Simulation summary

HSE06, with r2SCAN's spin-orbit correction run on Ba3Lu4O9 in R3, wavelength: 355, thickness: 2000, diameter: 50, bias: 3, gap: HSE06, bands: hse06 finished: theoretical band gap in the photodiode = 4.82 eV
HSE06, with r2SCAN's spin-orbit correction run on SrBa₈B₆N₁₂ in Pm-3m, #221 finished: theoretical band gap in the photodiode = 3.15 eV
HSE06, with r2SCAN's spin-orbit correction run on skutterudite Sn3Ir2S3 in R-3 finished: theoretical band gap in the photodiode = 1.34 eV
HSE06, with r2SCAN's spin-orbit correction run on SnAg₂BaS₄ in I222, #23 finished: theoretical band gap in the photodiode = 1.38 eV
HSE06, with r2SCAN's spin-orbit correction run on In₅AgTe₈ in P-42m, #111 finished: theoretical band gap in the photodiode = 0.92 eV
HSE06, with r2SCAN's spin-orbit correction run on PbSe₃ in P2₁/m, #11 finished: theoretical band gap in the photodiode = 0.42 eV
HSE06, with r2SCAN's spin-orbit correction run on ScBiO₄ in P2/c, #13, wavelength: 248, thickness: 2000, diameter: 50, bias: 3, gap: HSE06, bands: hse06 finished: theoretical band gap in the photodiode = 2.62 eV
HSE06, with r2SCAN's spin-orbit correction run on Zn₄MgTe₅ in I-4, #82, wavelength: 213, thickness: 1200, diameter: 40, bias: 3, gap: HSE06, bands: semilocal finished: theoretical band gap in the photodiode = 2.15 eV
HSE06, with r2SCAN's spin-orbit correction run on scheelite strontium tungsten oxide in I4₁/a, #88 finished: theoretical band gap in the photodiode = 6.02 eV
HSE06, with r2SCAN's spin-orbit correction run on Ca2AlO3Br in P4/nmm finished: theoretical band gap in the photodiode = 5.68 eV
HSE06, with r2SCAN's spin-orbit correction run on Ag₄BaTe₃ in Cmcm, #63, wavelength: 850, thickness: 1500, diameter: 30, bias: 3, gap: HSE06, bands: hse06, electron mobility: 250, hole mobility: 35 (remark: with an input set by hand) finished: theoretical band gap in the photodiode = 0.71 eV
HSE06, with r2SCAN's spin-orbit correction run on tetragonal yttrium oxide fluoride finished: theoretical band gap in the photodiode = 6.64 eV
HSE06, with r2SCAN's spin-orbit correction run on Ge₂MoO₅ in P2₁/c, #14, wavelength: 248, thickness: 2000, diameter: 50, bias: 3, gap: HSE06, bands: semilocal finished: theoretical band gap in the photodiode = 2.49 eV
HSE06, with r2SCAN's spin-orbit correction run on germanium ditelluride in I-42d, #122 finished: theoretical band gap in the photodiode = 0.62 eV
HSE06, with r2SCAN's spin-orbit correction run on BeCsSbSe₃ in Cmc2₁, #36 finished: theoretical band gap in the photodiode = 1.14 eV
HSE06, with r2SCAN's spin-orbit correction run on RhSbS in P2₁3, #198 finished: theoretical band gap in the photodiode = 1.46 eV
HSE06, with r2SCAN's spin-orbit correction run on BiCuMg30O32 in P4/mmm finished: theoretical band gap in the photodiode = 3.20 eV
HSE06, with r2SCAN's spin-orbit correction and a shift set by hand run on monoclinic Li2SnO3 in C2/c, wavelength: 193, thickness: 2000, diameter: 50, bias: 3, gap: HSE06, bands: semilocal, hole mobility: 1, permittivity: 7.5, shift: 1 (remark: with an input set by hand) finished: theoretical band gap in the photodiode = 6.10 eV
HSE06, with r2SCAN's spin-orbit correction run on Mo₂ScRbO₈ in P-3m1, #164 finished: theoretical band gap in the photodiode = 5.18 eV
HSE06, with r2SCAN's spin-orbit correction run on GaGeO₃ in P-31m, #162 finished: theoretical band gap in the photodiode = 3.93 eV
HSE06, with r2SCAN's spin-orbit correction run on Pb3Zn2O8 in C2/m finished: theoretical band gap in the photodiode = 1.35 eV
HSE06, with r2SCAN's spin-orbit correction run on stannic selenide in I-42d, #122 finished: theoretical band gap in the photodiode = 2.12 eV
HSE06, with r2SCAN's spin-orbit correction run on CdMg₂S₃ in Fdd2, #43 finished: theoretical band gap in the photodiode = 3.60 eV
HSE06, without spin-orbit coupling run on ZnK₂O₂ in Ibam, #72, wavelength: 320, thickness: 2000, diameter: 50, bias: 3, gap: HSE06, bands: semilocal finished: theoretical band gap in the photodiode = 3.71 eV
HSE06, with r2SCAN's spin-orbit correction run on B3 magnesium telluride finished: theoretical band gap in the photodiode = 3.07 eV
HSE06, with r2SCAN's spin-orbit correction run on Sb4Se3S3 in P21/m finished: theoretical band gap in the photodiode = 1.48 eV
HSE06, with r2SCAN's spin-orbit correction run on Sn₄SiS₆ in Cc, #9 finished: theoretical band gap in the photodiode = 1.64 eV
HSE06, with r2SCAN's spin-orbit correction run on Mg3TeO6 in R-3, wavelength: 213, thickness: 1200, diameter: 40, bias: 3, gap: HSE06, bands: semilocal, electron mobility: 36 (remark: with an input set by hand) finished: theoretical band gap in the photodiode = 5.11 eV
HSE06, with r2SCAN's spin-orbit correction run on AuI in P42/ncm finished: theoretical band gap in the photodiode = 1.99 eV
HSE06, with r2SCAN's spin-orbit correction run on InSb₃Se₆ in P2₁/m, #11 finished: theoretical band gap in the photodiode = 0.61 eV
HSE06, with r2SCAN's spin-orbit correction run on Ti₆AgCs₅Se₂₇ in P31c, #159 finished: theoretical band gap in the photodiode = 1.29 eV
HSE06, with r2SCAN's spin-orbit correction run on germanium(IV) selenide in I-42d, #122 finished: theoretical band gap in the photodiode = 2.49 eV